Calculated properties

ordered Ag₃In₀.₂₅Al₀.₇₅ (P4/mmm), neutral Ag vacancy (site 2 of 5), simulation box of 32 atoms
functional: AM05
remark: doubtful
DOS near E_F (about ±0.4 eV): 0.335 states/eV per atom

TaSnS3Se (P3m1)
functional: r2SCAN+D3(BJ)-ATM
DOS near E_F (about ±0.4 eV): 0.287 states/eV per atom

MoVSe4 (Pmma)
functional: DFT-HSE06
DOS near E_F (about ±0.4 eV): 0.170 states/eV per atom
electron spin polarization in an energy window around E_F: -20.58 %
max. atomic spin moment m_s: 1.421 μ_B

Sn₂Cu₉Sb (C2/m), Zn dopant on a Cu site (site 1 of 4), site fraction 1/36
functional: DFT-HSE06
DOS near E_F (about ±0.4 eV): 0.206 states/eV per atom

Al₃CuY₃Ge₂ (P31m)
functional: DFT (LDA)
DOS near E_F (about ±0.4 eV): 0.413 states/eV per atom

Ga₂CoMn (I4/mmm), Al dopant on a Ga site, site fraction 1/16
functional: DFT-r2SCAN
remark: doubtful: it relaxed to a cell whose proportions differ from the given one's by over 8%
DOS near E_F (about ±0.4 eV): 0.394 states/eV per atom
net μ_spin per cell: 0.001 μ_B
max. atomic spin moment m_s: 3.567 μ_B

ReInBa₂O₆ (Fm3̄m), Pd dopant on an In site, site fraction 1/4
functional: r2SCAN+D3(BJ)
DOS near E_F (about ±0.4 eV): 0.152 states/eV per atom
electron spin polarization in an energy window around E_F: 89.37 %
net μ_spin per cell: 5 μ_B
max. atomic spin moment m_s: 1.109 μ_B

SrNb6Sn6 (P6/mmm)
functional: DFT-HSE06
DOS near E_F (about ±0.4 eV): 0.385 states/eV per atom

ordered Sr₀.₅Ca₀.₅Bi₃ (P4/mmm), Ge dopant on a Bi site (next to 8 Bi and 4 Sr), site fraction 1/24
functional: AM05
remark: doubtful
DOS near E_F (about ±0.4 eV): 0.504 states/eV per atom

Pt₇Co (Fm3̄m), Ir dopant on a Co site, site fraction 1/4
functional: HSEsol
DOS near E_F (about ±0.4 eV): 0.583 states/eV per atom
electron spin polarization in an energy window around E_F: -32.17 %
max. atomic spin moment m_s: 2.511 μ_B

InTi₂N (P6₃/mmc), Na dopant on an In site, site fraction 1/8
functional: r2SCAN+D3(BJ)
DOS near E_F (about ±0.4 eV): 0.515 states/eV per atom

Ta₂Sr₃O₇ (I4/mmm), Nb dopant on a Ta site, site fraction 1/4
functional: DFT-r2SCAN
DOS near E_F (about ±0.4 eV): 0.227 states/eV per atom

Al₅In (P4/mmm)
functional: DFT-r2SCAN
remark: doubtful
DOS near E_F (about ±0.4 eV): 0.367 states/eV per atom

BiSnAg₂Te₄ (P2/m)
functional: DFT-PBEsol
DOS near E_F (about ±0.4 eV): 0.340 states/eV per atom

Al₉Co₂Sr (P6/mmm), Zn dopant on a Co site, site fraction 1/4
functional: AM05
DOS near E_F (about ±0.4 eV): 0.302 states/eV per atom

Al₈Rh₂Ti (Immm), neutral Rh vacancy, simulation box of 33 atoms
functional: DFT-PBEsol
DOS near E_F (about ±0.4 eV): 0.360 states/eV per atom

Sn₂LaMg (I4̄2m)
functional: BLYP
DOS near E_F (about ±0.4 eV): 0.334 states/eV per atom

PdSnSe3, P substituting for Se (next to 3 Pd) in a sheet, 1 in 12
functional: DFT-PBEsol
remark: doubtful: the average over energy may be far from the value at the Fermi level itself, and can even change the other way
DOS near E_F (about ±0.4 eV): 0.335 states/eV per atom

Pd₆YCa (P6̄m2), neutral Ca-on-Pd antisite defect (site 2 of 2), simulation box of 24 atoms
functional: r2SCAN+SOC
DOS near E_F (about ±0.4 eV): 0.331 states/eV per atom

Zr5GaSn3 (P63/mcm), Al substituting for Sn, 1 in 12
functional: DFT-PBEsol
DOS near E_F (about ±0.4 eV): 0.650 states/eV per atom

Rh₂MgSi (Cmcm)
functional: HISS
DOS near E_F (about ±0.4 eV): 0.330 states/eV per atom

Pd2P (Cmc21)
functional: DFT-HSE06
DOS near E_F (about ±0.4 eV): 0.242 states/eV per atom

VNb₂HfN₄ (P3m1)
functional: DFT-r2SCAN
DOS near E_F (about ±0.4 eV): 0.304 states/eV per atom

W₂TaN₃ (P3m1), neutral W vacancy (site 3 of 4), simulation box of 48 atoms
functional: DFT-r2SCAN
DOS near E_F (about ±0.4 eV): 0.470 states/eV per atom

Ga₅IrTi (P4/mmm)
functional: r2SCAN+SOC
DOS near E_F (about ±0.4 eV): 0.423 states/eV per atom

LuScV3O8 (Cm)
functional: DFT-r2SCAN
DOS near E_F (about ±0.4 eV): 0.266 states/eV per atom
electron spin polarization in an energy window around E_F: 99.83 %
max. atomic spin moment m_s: 1.673 μ_B

Zr3CoSi3 (C2/m), Hf substituting for Zr (7-fold site), 1 in 18
functional: DFT-HSE06
DOS near E_F (about ±0.4 eV): 0.373 states/eV per atom

Ta₃Si₂ (P4/mbm)
functional: SCAN+rVV10
DOS near E_F (about ±0.4 eV): 0.491 states/eV per atom

Ga₆Pd₅NiHf₆ (P6̄), middle dopant–dopant configuration
functional: DFT-PBEsol
DOS near E_F (about ±0.4 eV): 0.433 states/eV per atom
E(pair) − E(isolated defects): -0.024 eV

Sn₄MoNb (I4/mcm)
functional: WC
DOS near E_F (about ±0.4 eV): 0.601 states/eV per atom

VZr₆Sb₂ (P31m)
functional: DFT-HSE06
DOS near E_F (about ±0.4 eV): 0.618 states/eV per atom

Ta4WTiC6 (P3m1), Hf substituting for Ta (site 2 of 4), 1 in 16
functional: DFT-r2SCAN
DOS near E_F (about ±0.4 eV): 0.299 states/eV per atom